First-principles data

homogeneous gas reaction in which Ni(CO)$_{3}$ oxidatively adds CH$_{3}$OH to afford NiH(CH$_{3}$O)(CO)$_{3}$ / PW6B95-D3(BJ)//ωB97X-D3(BJ) (remark: the same calculation in ωB97M-V missed its lab check on transition metals' reaction enthalpies; the path may end in a higher isomer of the product) / H(products) − H(reactants) at 298 K: 132.2 kJ/mol
SrGa2H2 (space group P-3m1), r2SCAN structure / r2SCAN (remark: its Fermi surface is small, so slight doping could change this greatly) / ballistic conductance per unit area across the (0001) plane: 0.0374 ×10¹⁵ S/m² / ballistic conductance per unit area across the (10-10) plane: 0.0440 ×10¹⁵ S/m² / ballistic conductance per unit area across the (11-20) plane: 0.0437 ×10¹⁵ S/m² / ballistic conductance per unit area across the (10-11) plane: 0.0415 ×10¹⁵ S/m²
monoclinic gallia, Zn dopant on a Ga site (ZnGa), charge 0, spin 1/2, on the Ga site with 4 O at a mean 1.84 Å, about Cs symmetry, nucleus: Ga with 4 O at 1.83 to 1.87 Å, 4.43 Å from the atom with the most spin, mean of 2 alike / HSE06 / ⁶⁹Ga quadrupole coupling constant: -15.2 MHz / η$_{EFG}$: 0.87 / Voronoi spin population of the atom: 0.001 electrons / p-projected spin magnetization within the atom's PAW sphere: 0.001 electrons / d-orbital spin population in the atom's PAW sphere: 0.001 electrons
splitting of surface-bound PF into adsorbed fluorine and phosphorus atoms on Si-terminated Mo$_{3}$Si(110) / rev-vdW-DF2 (remark: this method missed its lab check) / reaction barrier measured from the adsorbed reactant: 0.01 eV